{"compound": "Zr2V3Pt", "space_group": "P6_3/mmc", "method": "r²SCAN", "magnetic moment per atom [μB/atom]": 0.0}
{"compound": "CaAgSn2", "space_group": "Cmcm", "method": "r²SCAN", "reflectivity (450 nm) [%]": 51, "reflectivity (550 nm) [%]": 47, "reflectivity (633 nm) [%]": 50, "reflectivity (650 nm) [%]": 51}
{"compound": "Y2Zn7In", "space_group": "P-4m2", "method": "r²SCAN", "real part of the relative permittivity at 633 nm": -2.2, "imaginary part of the dielectric function at 633 nm": 11}
{"compound": "HfAu3", "space_group": "Pmmn", "method": "r²SCAN", "enthalpy of formation [eV/atom]": -0.5}